When a surface Si atom (bonded to 3 Si, and to O of the adsorbate; 0.4 Å below the adsorbate-free surface's top heavy atom) beside intact adsorbed Mo(CO)6 on clean Si(100)-p(2×2) with buckled dimers (surface coverage 0.85 nm⁻²) is calculated with r²SCAN+rVV10 (remark: at best metastable, as a reacted form is lower), the length of the shortest silicon–silicon bond is 2.35 Å, the d_max(Si–Si) is 2.40 Å and the r(Si_surf–O_ads) is 1.95 Å.